Cu2O in Pn-3m, +3% uniaxial strain along [110], other dimensions held
functional: HSE06
calculated smallest direct gap: 1.969 eV
experiment: unstrained Cu2O (Pn-3m): band gap = 2.17 eV (0 K, direct)

orthorhombic BaInZnGa₂ in F222
functional: WC
volume: 23.2 Å³/atom

rhombohedral MnAgF₆ in R-3, with the lattice vectors of ReAgF₆
functional: r2SCAN
net magnetic moment: 0.50 μB/atom

tetragonal Hf₂NbSb in P4/mmm
functional: HSE06
lowest optical phonon at the zone centre (negative if imaginary): 102.6 cm⁻¹

tetragonal Ti₃Au in I4/mmm
functional: PBEsol
resistivity times mean free path, ρλ (along c): 13.14 10⁻¹⁶ Ω m²

tetragonal PdAu₂In in P4/mmm
functional: PET-OMat-S (machine-learned potential)
remark: without LO-TO splitting
highest zone-center phonon frequency: 147 cm-1

rhombohedral Sb2Te3 in R-3m, +0.8% uniaxial strain along [1-100]
functional: r²SCAN+D3(BJ)
energy relative to the unstrained cell: 0.364 meV/atom
uniaxial stress, positive in tension: 0.453 GPa

geikielite (MgTiO3) in R-3, +3% biaxial strain in the (11-20) plane, other dimensions held
functional: LDA
energy relative to the unstrained cell: 21.47 meV/atom
mean in-plane stress, positive in tension: 10.72 GPa

trigonal GaAsSiSe in P3m1
functional: GW (G₀W₀@HSE06)
calculated band gap: 1.66 eV

rhombohedral BaSrSe₂O₈ in R-3
functional: PBEsol
lowest optical phonon at the zone centre (negative if imaginary): 50.81 cm⁻¹
mean electronic relative permittivity: 3.031
long-wavelength refractive index (mean over directions): 1.741
birefringence (extraordinary less ordinary index): -0.043

tetragonal LaSi₂TaO₈ in I-4
functional: r2SCAN
remark: doubtful: two programs disagree under PBEsol
mean lattice thermal conductivity at 300 K: 3.327 W/(m K)
lattice thermal conductivity across the c axis at 300 K: 3.914 W/(m K)
lattice thermal conductivity along the c axis at 300 K: 2.154 W/(m K)
mean lattice thermal conductivity at 300 K with a single isotope of each element: 3.331 W/(m K)

tetragonal MoNi₂Si₂ in P4/mbm
functional: LDA
density of states within about 0.2 eV of the Fermi level: 0.159 states/eV per atom

rhombohedral CaCu₄P₂ in R-3m
functional: MACE-MPA-0 (machine-learned potential)
lowest optical phonon at the zone centre (negative if imaginary): 95.08 cm⁻¹

Zr4InGeN2 in P-6m2
functional: HSE06
formation energy: -1.22 eV/atom

Al2NP in R3m, -3% biaxial strain in the (0001) plane
functional: N12
volume: 13.7 Å³/atom

tetragonal Bi₂OS₂ in P4/nmm
functional: r²SCAN+D3(BJ)+SOC
volume: 21.7 Å³/atom

trigonal RbInSbH in P3m1
functional: PBEsol
formation energy: -0.28 eV/atom

NbRuGe in P-6m2
functional: PBEsol
phonon-limited resistivity at 300 K: 24.8 μΩ cm

orthorhombic RbKCsTiOF₅ in Imm2
functional: r2SCAN
remark: doubtful
hole mass (harmonic mean over directions): 4.330 m_e

Ti4C5 in I4/m
functional: GFN1-xTB (tight binding)
volume: 10.6 Å³/atom

CsK2TlCl4 in P2/m, +1.6% biaxial strain in the (001) plane
functional: OFR2
energy relative to the unstrained cell: 0.821 meV/atom
mean in-plane stress, positive in tension: 0.317 GPa

tetragonal Y₄AuZn in P4/mmm
functional: MACE-MPA-0 (machine-learned potential)
remark: without LO-TO splitting
highest zone-center phonon frequency: 132 cm-1

tetragonal Pb₄PBiO in I4mm
functional: PBEsol
density of states within about 0.2 eV of the Fermi level: 0.209 states/eV per atom

rhombohedral CsErS₂ in R-3m, +1.2% equibiaxial strain in (0001)
functional: PBEsol
net magnetic moment: 0.75 μB/atom